First-principles data

With PBEsol, we obtain for Si in R-3m (at 10 GPa) a density of states within about 0.4 eV of the Fermi level of 0.407 states/eV per atom and an enthalpy relative to the Pm-3m structure of 10.00 meV/atom. With RPBE, we obtain for hexagonal Nb₃ReS₈ in #187 (pressurized to 1.5 GPa) a density of states within about 0.4 eV of the Fermi level of 0.662 states/eV per atom. Calculations on cubic Mn₃InC in #221 (antiferromagnetic order between adjacent (111) planes) with PBEsol yield a density of states within about 0.4 eV of the Fermi level of 0.907 states/eV per atom, a largest spin moment on one atom of 1.677 μB and an energy relative to the ferromagnetic start of 11.46 meV per Mn atom. Calculations on orthorhombic ZrTaC₂ in #25 (-2.25% isotropic strain within the (001) plane) with PBEsol yield a density of states within about 0.4 eV of the Fermi level of 0.272 states/eV per atom and a mean in-plane stress, positive in tension of -15.11 GPa.